DFT results

Calculations on SnGeO4 (I41md, #109) with DFT-PBE (remark: doubtful: it includes the strain energy of another functional's geometry) yield an E_form of -1.40 eV/atom.

Calculations on titanium orthosilicate (Pmn21, #31) with DFT-PBEsol yield an E_form of -2.93 eV/atom.

With PET-MAD-S 1.6+D3(BJ) (machine-learned potential), we obtain for WMoS2Se2 (Pm, #6) an E_form of -0.86 eV/atom.

With DFT-PBEsol, we obtain for In4PAs2Sb (Cmmm, #65) an E_form of -0.03 eV/atom.

With PET-OMat-S (machine-learned potential), we obtain for Ti2GaAl (P4/mmm, #123) an E_form of -0.44 eV/atom.

Calculations on a two-dimensional structure of ZrPtSe4 (P2/m, #10) (1L) with PBE+D3(BJ) yield an E_form of -0.64 eV/atom.

With SevenNet-0 (machine-learned potential), we obtain for InGaAlN3 (Cm, #8) an E_form of -0.55 eV/atom.

In the lab, AgCl (Fm-3m) shows a formation enthalpy of -127 kJ/mol (cubic, 298 K). With PBE+D3, we obtain for rock-salt AgCl (Fm-3m) (remark: doubtful: it includes the strain energy of another functional's geometry) an E_form of -0.51 eV/atom.